Calculated properties

Crystal  Symmetry  System  Theory  Remark  Result
Bi substituting for Ta in amorphous Ru$_{50}$Ta$_{50}$  -  sample mean, one value per site  r2SCAN meta-GGA  a learned potential made the glass  Bader partial charge of bismuth -0.10 e; Bader region volume of the Bi atom 20.6 Å3; magnetic moment on Bi 0 μB; first-neighbour distance of the Bi atom 2.74 Å
Bi on Ta's site in amorphous Ta50Si20N30  -  mean over sites  r2SCAN meta-GGA  a learned potential made the glass  Bader partial charge of bismuth 0.29 e; Bader region volume of the Bi atom 20.9 Å3; magnetic moment on Bi 0 μB; first-neighbour distance of the Bi atom 2.44 Å
cubic NbC  Fm$\bar{3}$m  vacancy-mediated migration of Bi, substitutional on the Nb site, paired with V_Nb  r2SCAN meta-GGA  -  Bader charge on Bi at the saddle point 0.67 e; magnetic moment of Bi at the transition state 0 μB; relaxation volume at the saddle point 14.3 Å3; nearest bismuth-carbon distance at the transition state 2.23 Å
hexagonal NbB$_2$  P6/mmm  Nb-site Bi  r2SCAN meta-GGA  -  partial charge on bismuth from Bader analysis 1.13 e; magnetic moment on the Bi atom 0 μB; V$_{rel}$ 11.3 Å3; shortest bismuth-boron distance 2.53 Å; shortest bismuth-niobium distance 3.14 Å
Bi substituting for W in amorphous W$_{39}$Si$_{23}$N$_{38}$  -  sample mean, one value per site  r2SCAN meta-GGA  a learned potential made the glass  Bader partial charge of bismuth 0.52 e; Bader region volume of the Bi atom 19.9 Å3; magnetic moment on Bi 0 μB; first-neighbour distance of the Bi atom 2.38 Å
hexagonal Ti$_3$SiC$_2$  P6$_3$/mmc  vacancy-mediated migration of Bi, substitutional on the Si site, paired with V_Si  r2SCAN meta-GGA  -  Bader charge on Bi at the saddle point -0.99 e; magnetic moment of Bi at the transition state 0.04 μB; relaxation volume at the saddle point 12.6 Å3; nearest bismuth-titanium distance at the transition state 2.58 Å; nearest bismuth-silicon distance at the transition state 2.69 Å; nearest bismuth-carbon distance at the transition state 3.26 Å